First-principles data

With r2SCAN, we obtain for B2CaO4(I) a net magnetic moment μ of 0.00 μ_B/atom.
Calculations on rock-salt LiCl (Fm-3m) with HSE06 yield a net magnetic moment μ of 0.00 μ_B/atom.
With PBEsol, we obtain for As2CTa3 (P6_3/mmc, no. 194) a net magnetic moment μ of 0.00 μ_B/atom.
With r²SCAN+rVV10, we obtain for Pb2O(CO3) (P212121) a net magnetic moment μ of 0.00 μ_B/atom.
Calculations on stannite Cu2CdGeSe4 (I-42m) with HSE06 yield a net magnetic moment μ of 0.00 μ_B/atom.
With r2SCAN, we obtain for CoCuHf2Sn2 (P-4m2, no. 115) a net magnetic moment μ of 0.00 μ_B/atom.
With r²SCAN+D4, we obtain for As3Br3O3 (P31m, no. 157) a net magnetic moment μ of 0.00 μ_B/atom.
Calculations on BaLi4Zn (P-3m1, no. 164) with r2SCAN yield a net magnetic moment μ of 0.04 μ_B/atom.
With HSE06, we obtain for BaAl2O(BO3)2 (R32) a net magnetic moment μ of 0.00 μ_B/atom.
Calculations on CLiLu (P-62m, no. 189) with r2SCAN yield a net magnetic moment μ of 0.00 μ_B/atom.
With r²SCAN+rVV10, we obtain for Cd3I3Sb (Pm, no. 6) a net magnetic moment μ of 0.00 μ_B/atom.
With vdW-DF3-opt2, we obtain for Ac2GeTe7 (Cmm2) a net magnetic moment μ of 0.00 μ_B/atom.
Calculations on Pb4PtS3 (Pm-3m, no. 221) with r2SCAN yield a net magnetic moment μ of 0.00 μ_B/atom.
Calculations on OSn (P2_13, no. 198) with optB86b-vdW yield a net magnetic moment μ of 0.00 μ_B/atom.
Calculations on In2NiPd3Tm2 (Pn-3m, no. 224) with r2SCAN (remark: 4f moments left out) yield a net magnetic moment μ of 0.00 μ_B/atom.
Calculations on Cu2HgZr (Fm-3m, no. 225) with r²SCAN+rVV10 yield a net magnetic moment μ of 0.00 μ_B/atom.